| crystal | space group | system | method | remark | result |
|---|---|---|---|---|---|
| 4H-silicon carbide | - | (O<sub>C</sub> + Mg<sub>Si</sub>) complex, most stable geometry for each charge state | DFT-r2SCAN | not checked against measurements | ΔV<sub>rel</sub> (q = -1, E<sub>F</sub> = E<sub>V</sub>) 7.2 Å³; charge-state -1 relaxation volume, Fermi level pinned to the conduction band edge 6.9 Å³; dE_f/dε_∥ ((001) biaxial strain, tension positive, charge state -1, E<sub>F</sub> = E<sub>VBM</sub>) -105 meV/%; strain derivative of the defect formation energy for uniaxial stress along [100] (tensile strain positive), charge state -1, E<sub>F</sub> at the VBM, minimum over defect orientations -51 meV/%; max. dE_f/dε over orientations (uniaxial stress ∥ [100], tensile ε > 0, q = -1, E<sub>F</sub> = E<sub>VBM</sub>) -24 meV/% |
| ferroelectric orthorhombic hafnium oxide | - | (Y<sub>Hf</sub> + Y<sub>Hf</sub>) complex, most stable geometry for each charge state | DD-r2SCAN | the pair may not be bound; not checked against measurements | ΔV<sub>rel</sub> (q = -2, E<sub>F</sub> = E<sub>V</sub>) 15.3 Å³; charge-state -2 relaxation volume, Fermi level pinned to the conduction band edge 11.7 Å³; dE_f/dε_∥ ((001) biaxial strain, tension positive, charge state -2, E<sub>F</sub> = E<sub>VBM</sub>) -294 meV/%; formation energy change per unit tensile strain under [100] uniaxial stress, q = -2, E<sub>F</sub> at the valence band maximum -40 meV/% |
| α-alumina | - | (Zn<sub>Al</sub> + C<sub>O</sub>) complex, most stable geometry for each charge state | DFT-HSE06 | not checked against measurements | ΔV<sub>rel</sub> (q = +1, E<sub>F</sub> = E<sub>V</sub>) 9.0 Å³; charge-state +1 relaxation volume, Fermi level pinned to the conduction band edge 17.2 Å³; dE_f/dε_∥ ((001) biaxial strain, tension positive, charge state +1, E<sub>F</sub> = E<sub>VBM</sub>) -230 meV/%; strain derivative of the defect formation energy for uniaxial stress along [100] (tensile strain positive), charge state +1, E<sub>F</sub> at the VBM, minimum over defect orientations -196 meV/%; max. dE_f/dε over orientations (uniaxial stress ∥ [100], tensile ε > 0, q = +1, E<sub>F</sub> = E<sub>VBM</sub>) -2 meV/% |
| gallium nitride (GaN) | - | (Be<sub>i</sub> + Mn<sub>Ga</sub>) complex, most stable geometry for each charge state | DD-r2SCAN | not checked against measurements | ΔV<sub>rel</sub> (q = +1, E<sub>F</sub> = E<sub>V</sub>) 8.9 Å³; charge-state +1 relaxation volume, Fermi level pinned to the conduction band edge 15.0 Å³; dE_f/dε_∥ ((001) biaxial strain, tension positive, charge state +1, E<sub>F</sub> = E<sub>VBM</sub>) -131 meV/%; strain derivative of the defect formation energy for uniaxial stress along [100] (tensile strain positive), charge state +1, E<sub>F</sub> at the VBM, minimum over defect orientations -53 meV/%; max. dE_f/dε over orientations (uniaxial stress ∥ [100], tensile ε > 0, q = +1, E<sub>F</sub> = E<sub>VBM</sub>) -26 meV/% |
| zinc-blende GaAs | F-43m | Ta on Ga's site, in its lowest form at each charge | DFT-HSE06 | - | ΔV<sub>rel</sub> (q = +1, E<sub>F</sub> = E<sub>V</sub>) 8.9 Å³; charge-state +1 relaxation volume, Fermi level pinned to the conduction band edge 27.7 Å³; minimum dE_f/dε over defect orientations for biaxial tensile strain in the (001) plane, q = +1, E<sub>F</sub> at the VBM -57 meV/%; maximum dE_f/dε over defect orientations for biaxial tensile strain in the (001) plane, q = +1, E<sub>F</sub> at the VBM -25 meV/%; strain derivative of the defect formation energy for uniaxial stress along [110] (tensile strain positive), charge state +1, E<sub>F</sub> at the VBM, minimum over defect orientations -28 meV/%; max. dE_f/dε over orientations (uniaxial stress ∥ [110], tensile ε > 0, q = +1, E<sub>F</sub> = E<sub>VBM</sub>) -12 meV/% |
| baddeleyite (zirconia) | - | (Ti<sub>Zr</sub> + Si<sub>Zr</sub>) complex, most stable geometry for each charge state | DFT-HSE06 | not checked against measurements | Ω<sub>rel</sub> at q = 0 -3.1 Å³; strain derivative of the formation energy in charge state 0 under tensile biaxial strain in the (001) plane 222 meV/%; strain coefficient of the formation energy for uniaxial stress along [100], tension positive, charge state q = 0 52 meV/% |